{"formula": "trigonal Ga₂S₃ (gallium(III) sulfide)", "sg": "P-3m1, no. 164", "case": "in the In₂S₃ lattice", "xc": "DFT-LDA", "remark": "doubtful", "elastic constant C11 [GPa]": 53.93, "elastic constant C12 [GPa]": 51.35, "elastic constant C13 [GPa]": -4.04, "elastic constant C33 [GPa]": -4.80, "elastic constant C44 [GPa]": 5.48}
{"formula": "tetragonal MgSnS₂", "sg": "P4mm, no. 99", "xc": "rev-vdW-DF2", "remark": "doubtful: the cell is unstable against strain in DFT", "elastic constant C11 [GPa]": 11.83, "elastic constant C12 [GPa]": 142.8, "elastic constant C13 [GPa]": 4.74, "elastic constant C33 [GPa]": 24.03, "elastic constant C44 [GPa]": 0.94}
{"formula": "tetragonal Mg₄Ba", "sg": "I4/mmm, no. 139", "xc": "PET-OMat-S (machine-learned potential)", "elastic constant C11 [GPa]": 21.40, "elastic constant C12 [GPa]": 26.57, "elastic constant C13 [GPa]": 17.36, "elastic constant C33 [GPa]": 41.17, "elastic constant C44 [GPa]": 16.24}
{"formula": "tetragonal InCaRbP₂", "sg": "P-4m2, no. 115", "xc": "DFT (PBEsol)", "elastic constant C11 [GPa]": 50.89, "elastic constant C12 [GPa]": 20.91, "elastic constant C13 [GPa]": 10.58, "elastic constant C33 [GPa]": 38.01, "elastic constant C44 [GPa]": -2.85}
{"formula": "Hg2Ge2N3Cl3", "sg": "R3", "xc": "PET-OMAD-S (machine-learned potential)", "elastic constant C11 [GPa]": 146.8, "elastic constant C12 [GPa]": 132.4, "elastic constant C13 [GPa]": 39.70, "elastic constant C33 [GPa]": 65.72, "elastic constant C44 [GPa]": -7.32}
{"formula": "hexagonal Pt₆Ge₂Si", "sg": "P-62m, no. 189", "xc": "SevenNet-0 (machine-learned potential)", "elastic constant C11 [GPa]": 187.4, "elastic constant C12 [GPa]": 200.9, "elastic constant C13 [GPa]": 162.9, "elastic constant C33 [GPa]": 177.6, "elastic constant C44 [GPa]": -16.50}
{"formula": "cubic Cu₂S (copper(I) sulfide)", "sg": "Pn-3m, no. 224", "xc": "PET-OMAD-S+D3(BJ) (machine-learned potential)", "elastic constant C11 [GPa]": 72.73, "elastic constant C12 [GPa]": 86.76, "elastic constant C44 [GPa]": -12.00}
{"formula": "tetragonal RuTiSr₂O₆", "sg": "I4/m, no. 87", "xc": "MACE-MPA-0 (machine-learned potential)", "elastic constant C11 [GPa]": 236.1, "elastic constant C12 [GPa]": 107.2, "elastic constant C13 [GPa]": 117.5, "elastic constant C33 [GPa]": 257.5, "elastic constant C44 [GPa]": -29.98}
{"formula": "rhombohedral Ta₃Sb₂", "sg": "R-3m, no. 166", "xc": "MACE-MPA-0 (machine-learned potential)", "elastic constant C11 [GPa]": 193.4, "elastic constant C12 [GPa]": 136.9, "elastic constant C13 [GPa]": 84.10, "elastic constant C33 [GPa]": 159.0, "elastic constant C44 [GPa]": 8.66}
{"formula": "cubic Ga₆La", "sg": "Pm-3m, no. 221", "xc": "DFT (r2SCAN)", "remark": "doubtful: the cell is unstable against strain in DFT", "elastic constant C11 [GPa]": 114.8, "elastic constant C12 [GPa]": 14.80, "elastic constant C44 [GPa]": -22.73}
{"formula": "tetragonal SnO₂ (tin dioxide)", "sg": "P4₂/nmc, no. 137", "xc": "DFT (r2SCAN)", "remark": "doubtful: the cell is unstable against strain in DFT", "elastic constant C11 [GPa]": 295.8, "elastic constant C12 [GPa]": 279.1, "elastic constant C13 [GPa]": 72.45, "elastic constant C33 [GPa]": 213.0, "elastic constant C44 [GPa]": -27.83}
{"formula": "trigonal ordered Ge₀.₇₅Si₁.₂₅C", "sg": "P3m1, no. 156", "xc": "PET-OMat-S (machine-learned potential)", "elastic constant C11 [GPa]": 204.4, "elastic constant C12 [GPa]": 50.21, "elastic constant C13 [GPa]": 32.90, "elastic constant C33 [GPa]": 128.3, "elastic constant C44 [GPa]": -89.61}
{"formula": "trigonal Bi₃InTl₂", "sg": "P-3m1, no. 164", "xc": "PET-OMat-S (machine-learned potential)", "elastic constant C11 [GPa]": 47.12, "elastic constant C12 [GPa]": 37.82, "elastic constant C13 [GPa]": 27.62, "elastic constant C33 [GPa]": 42.86, "elastic constant C44 [GPa]": -6.31}
{"formula": "tetragonal Ni (nickel)", "sg": "I4/mmm, no. 139", "xc": "EAM (force field)", "remark": "doubtful: the cell is unstable against strain in DFT", "elastic constant C11 [GPa]": 96.97, "elastic constant C12 [GPa]": 154.4, "elastic constant C13 [GPa]": 112.9, "elastic constant C33 [GPa]": 250.6, "elastic constant C44 [GPa]": 91.65}
{"formula": "fcc silver", "xc": "DFT (PBE)", "remark": "doubtful", "elastic constant C11 [GPa]": 112.5, "elastic constant C12 [GPa]": 82.60, "Poisson's ratio (Hill average)": 0.364, "longitudinal speed of sound in a polycrystal [km/s]": 3.595, "experimental value": "C11 122.2 GPa (fcc, single crystal, 298 K), C12 93.4 GPa (single crystal, 293 K), Poisson's ratio 0.37 (fcc), longitudinal speed of sound 3650 m/s, or 3.65 km/s (298 K)"}
{"formula": "Ga3Al2N4As", "sg": "R3m", "xc": "PET-OMAD-S (machine-learned potential)", "elastic constant C11 [GPa]": 225.2, "elastic constant C12 [GPa]": 119.5, "elastic constant C13 [GPa]": 38.49, "elastic constant C33 [GPa]": 124.2, "elastic constant C44 [GPa]": -250.6}
{"formula": "cubic Al₂CoTi", "sg": "Fm-3m, no. 225", "xc": "EAM (force field)", "remark": "doubtful: the cell is unstable against strain in DFT", "elastic constant C11 [GPa]": 37.76, "elastic constant C12 [GPa]": 91.35, "elastic constant C44 [GPa]": 34.96}
{"formula": "cubic RuSrS₃", "sg": "Pm-3m, no. 221", "xc": "SevenNet-l3i5 (machine-learned potential)", "elastic constant C11 [GPa]": 94.77, "elastic constant C12 [GPa]": 96.86, "elastic constant C44 [GPa]": 16.68}
{"formula": "rhombohedral ZnGeN₂ (zinc germanium nitride)", "sg": "R-3m, no. 166", "xc": "vdW-DF2", "elastic constant C11 [GPa]": 302.4, "elastic constant C12 [GPa]": 91.95, "elastic constant C13 [GPa]": 48.18, "elastic constant C33 [GPa]": 325.4, "elastic constant C44 [GPa]": -12.66}
{"formula": "tetragonal Ta₃Sr₂NaO₁₀", "sg": "P4/mmm, no. 123", "xc": "DFT (PBE)", "remark": "doubtful: the cell is unstable against strain in DFT", "elastic constant C11 [GPa]": 284.9, "elastic constant C12 [GPa]": 26.55, "elastic constant C13 [GPa]": 49.64, "elastic constant C33 [GPa]": 116.3, "elastic constant C44 [GPa]": -371.9}
{"formula": "cubic Ga₂NiLi", "sg": "Fm-3m, no. 225", "xc": "SevenNet-0 (machine-learned potential)", "elastic constant C11 [GPa]": 78.55, "elastic constant C12 [GPa]": 82.80, "elastic constant C44 [GPa]": 28.49}
{"formula": "rhombohedral Tc₂Sr₃O₈", "sg": "R-3m, no. 166", "xc": "PET-OMat-S (machine-learned potential)", "elastic constant C11 [GPa]": 84.76, "elastic constant C12 [GPa]": 53.58, "elastic constant C13 [GPa]": 69.33, "elastic constant C33 [GPa]": 183.6, "elastic constant C44 [GPa]": -21.45}
{"formula": "Li3Cl2Br", "sg": "P-6m2", "xc": "DFT (PBE)", "remark": "doubtful: the cell is unstable against strain in DFT", "elastic constant C11 [GPa]": 53.92, "elastic constant C12 [GPa]": 25.88, "elastic constant C13 [GPa]": 8.83, "elastic constant C33 [GPa]": 77.07, "elastic constant C44 [GPa]": -244.9}
{"formula": "hexagonal Al₃Cu₃Pt₂", "sg": "P-6m2, no. 187", "xc": "SevenNet-l3i5 (machine-learned potential)", "elastic constant C11 [GPa]": 178.1, "elastic constant C12 [GPa]": 158.7, "elastic constant C13 [GPa]": 79.23, "elastic constant C33 [GPa]": 246.0, "elastic constant C44 [GPa]": -3.91}